{"formula": "YRu₄P₂", "sg": "P4₂/mnm, No. 136", "xc": "DFT-r2SCAN", "E_f [eV atom⁻¹]": -0.77}
{"formula": "Zn2SnPbAs2Sb2", "sg": "C2", "xc": "SevenNet-0 (machine-learned potential)", "remark": "doubtful: it relaxed to a cell whose proportions differ from the given one's by over 8%", "K0 [GPa]": 39}
{"formula": "Pd₃Cu₃In₂", "sg": "Pmmm, No. 47", "case": "Pt dopant on a Pd site (site 2 of 3), site fraction 1/12", "xc": "DFT-PBEsol", "electronic DOS in a window of about ±0.4 eV centered on the Fermi energy [states/eV per atom]": 0.309}
{"formula": "Mg₂Cd₂ZnS₃Se₂", "sg": "Cm, No. 8", "xc": "PET-OMAD-S (machine-learned potential)", "G_Hill [GPa]": 18.01, "Hill Young's modulus EH [GPa]": 48.80, "highest Gamma-point phonon wavenumber of the calculated cell [cm⁻¹]": 352.5, "ΔE_mix vs. Cm Cd₄ZnS₃Se₂ and Cm Mg₄ZnS₃Se₂ [meV atom⁻¹]": 3.158, "νH": 0.355, "aggregate compressional wave velocity VP [km/s]": 4.415}
{"formula": "YZnIn₆", "sg": "P4/mmm, No. 123", "case": "neutral Y vacancy, supercell size: 32 atoms, reference: pure elements", "xc": "DFT-HSE06", "remark": "doubtful: it includes the strain energy of another functional's geometry", "E_f [eV]": 2.14}
{"formula": "PtAg", "sg": "Pmmn", "case": "(010) surface, 11.8 Å film", "xc": "PET-OMAD-S (machine-learned potential)", "remark": "doubtful: the cells may differ in a second way, such as a distortion that only some of them made, so their differences needn't come from the stated change", "specific surface energy [J m-2]": 1.16}
{"formula": "BaTlAs", "sg": "P3m1", "case": "(11-20) surface, 9.2 Å film", "xc": "r2SCAN+D4", "ionization potential [eV]": 3.50}
{"formula": "ZrVB₄", "sg": "P6/mmm, No. 191", "case": "Y dopant on a Zr site, site fraction 1/4", "xc": "DFT-r2SCAN", "a [Å]": 3.083, "cell length c [Å]": 6.677, "average of the 12 shortest interatomic distances from the doping site [Å]": 2.571, "volume change per atom [%]": 1.753}
{"formula": "Mo₂CuAl₉", "sg": "P312, No. 149", "case": "neutral Cu antisite on the Mo site (next to 12 Al), 36-atom supercell", "xc": "r2SCAN+rVV10", "electronic DOS in a window of about ±0.4 eV centered on the Fermi energy [states/eV per atom]": 0.378}
{"formula": "Mg5MnS6", "sg": "C2/m", "xc": "HISS", "calculated widest DOS gap near the Fermi level EF [eV]": 3.683, "calculated ε(lowest unoccupied) − ε(highest occupied) [eV]": 3.683, "maximum site-projected spin moment [Bohr magnetons]": 4.620}
{"formula": "In₂Ga₅As₂Sb₅", "sg": "Imm2, No. 44", "case": "neutral As antisite on the Sb site (next to 4 Ga), 28-atom supercell", "xc": "DFT-r2SCAN", "average displacement of first-nearest-neighbor atoms away from the defect site [Å]": -0.126, "maximum atomic displacement in the host lattice [Å]": 0.136}
{"formula": "BeLa₃CrS₇", "sg": "P6₃, No. 173", "case": "neutral S vacancy (site 2 of 3), 24-atom supercell", "xc": "AM05+U", "remark": "not the ground state", "net spin magnetisation per cell [Bohr magnetons]": 8, "maximum site-projected spin moment [Bohr magnetons]": 3.722}
{"formula": "Y₅BSe₄", "sg": "I4/m, No. 87", "case": "neutral B vacancy, 40-atom supercell", "xc": "OFR2", "electronic DOS in a window of about ±0.4 eV centered on the Fermi energy [states/eV per atom]": 0.371}
{"formula": "VIr3", "sg": "Pm-3m", "case": "In substituting for V, 1 in 8", "xc": "optB86b-vdW", "electronic DOS in a window of about ±0.4 eV centered on the Fermi energy [states/eV per atom]": 0.649}
{"formula": "Hg₂SiGeO₆", "sg": "R3̄, No. 148", "xc": "M08-HX", "calculated Eg [eV]": 6.01}
{"formula": "CsPb₂F₅", "sg": "I4/mmm, No. 139", "xc": "r2SCAN-L", "calculated widest DOS gap near the Fermi level EF [eV]": 3.938, "calculated ε(lowest unoccupied) − ε(highest occupied) [eV]": 3.938}
{"formula": "CaZnO₂ (101̄0) surface", "sg": "P3₁21, No. 152", "case": "d_slab = 15.7 Å", "xc": "EV93", "ionization potential [eV]": 4.11}
{"formula": "SrIrGe₂", "sg": "C2/c, No. 15", "case": "Ca dopant on a Sr site, site fraction 1/8", "xc": "HISS", "electronic DOS in a window of about ±0.4 eV centered on the Fermi energy [states/eV per atom]": 0.352}
{"formula": "Nb2AlC MAX phase", "sg": "P63/mmc", "case": "Mg substituting for Al, 12.5% Mg", "xc": "HISS", "electronic DOS in a window of about ±0.4 eV centered on the Fermi energy [states/eV per atom]": 0.285}
{"formula": "Ti₃Ir₂Pt (110) surface", "sg": "P4/mmm, No. 123", "case": "d_slab = 8.1 Å", "xc": "r2SCAN+SOC", "workfunction [eV]": 4.26}
{"formula": "YAg2In", "sg": "Fm-3m", "case": "(110) surface, 7.3 Å film", "xc": "DFT-PBEsol", "workfunction [eV]": 3.84}
{"formula": "RhZn₂Al₆", "sg": "P6̄2m, No. 189", "xc": "DFT-r2SCAN", "E_f [eV atom⁻¹]": -0.25}
{"formula": "Ba₂AgZn₄Ge₃", "sg": "P4̄m2, No. 115", "case": "neutral Zn vacancy (site 2 of 3), 40-atom supercell", "xc": "DFT-r2SCAN", "electronic DOS in a window of about ±0.4 eV centered on the Fermi energy [states/eV per atom]": 0.334}
{"formula": "Cs2PbSn2Te4", "sg": "C2/m", "case": "(010) surface, 8.8 Å film", "xc": "optPBE-vdW", "electron affinity [eV]": 3.62}
{"formula": "Mg₂Zr₆Co₅Ru₃", "sg": "Pm, No. 6", "xc": "DFT-r2SCAN", "E_f [eV atom⁻¹]": -0.38}
{"formula": "Ti₅TaN₆ (010) surface", "sg": "C2/m, No. 12", "case": "d_slab = 9.0 Å", "xc": "DFT-PBEsol", "specific surface energy [J m-2]": 2.75}
{"formula": "Co₂Ni₃Cu", "sg": "P3̄m1, No. 164", "xc": "MACE-MPA-0 (machine-learned potential)", "G_Hill [GPa]": 90.59, "Hill Young's modulus EH [GPa]": 233.9, "second-order elastic constant C11 [GPa]": 331.4, "second-order elastic constant C12 [GPa]": 129.4, "second-order elastic constant C13 [GPa]": 101.5, "second-order elastic constant C33 [GPa]": 350.6}
{"formula": "Hg₃Zn₂Te₅ (112̄0) surface", "sg": "R3m, No. 160", "case": "d_slab = 4.5 Å", "xc": "DFT-PBEsol", "specific surface energy [J m-2]": 0.17}
{"formula": "BiSb3Te6", "sg": "Imm2", "xc": "AM05", "electronic DOS in a window of about ±0.2 eV centered on the Fermi energy [states/eV per atom]": 0.655}
{"formula": "SrRh₂SiGe", "sg": "I4mm, No. 107", "case": "Pb dopant on a Ge site, site fraction 1/5", "xc": "GAM", "remark": "doubtful: it includes the strain energy of another functional's geometry", "substitution energy [eV]": 1.66}
{"formula": "TiWMo₂Co₁₂", "sg": "P6̄m2, No. 187", "case": "Pb dopant on a Mo site, site fraction 1/6", "xc": "HISS", "electronic DOS in a window of about ±0.4 eV centered on the Fermi energy [states/eV per atom]": 0.281}
{"formula": "Mo3Al8", "sg": "C2/m", "case": "Li substituting for Al (site 4 of 4), 1 in 24", "xc": "PET-OMat-S (machine-learned potential)", "substitution energy [eV]": 0.67}